We ran r2SCAN on N2 Te1 Zr2 (P6_3/mmc) (P = 15 GPa) and found that its volume strain ε_V is -8.346 %.

When Ac4 N2 S3 (C2/m) is calculated with r2SCAN, the speed of sound (shear waves, polycrystal) is 2.051 km/s and the elastic-constant Debye temperature T_D is 223.5 K.

We ran PBEsol on Lu2 Rh1 Zr1 (P4/mmm) (constrained to the Hf2ZrRh lattice) and found that its DOS near E_F (about ±0.2 eV) is 0.968 states/eV per atom and its mean Fermi velocity ⟨v_F⟩ is 3.368 10⁵ m/s.

When As1 Rb2 Sb1 Zn2 (P-6m2) is calculated with PBE0, the calculated smallest direct gap is 0.995 eV.

We ran rigid-ion Morse (force field) on Al2ZrO5 (Cmcm) and found that its mean atomic volume is 11.2 Å³ per atom.

We ran PET-OMat-S (machine-learned potential) on Ge1 Mg1 N2 (P6_3/mmc) and found that its mean atomic volume is 14.2 Å³ per atom.

When B2 F8 Ta1 (C2/m) (constrained to the VB2F8 lattice) is calculated with rev-vdW-DF2, the DOS near E_F (about ±0.4 eV) is 0.682 states/eV per atom.

When pyrite-type PtP2 is calculated with HISS, the calculated bandgap energy is 2.15 eV.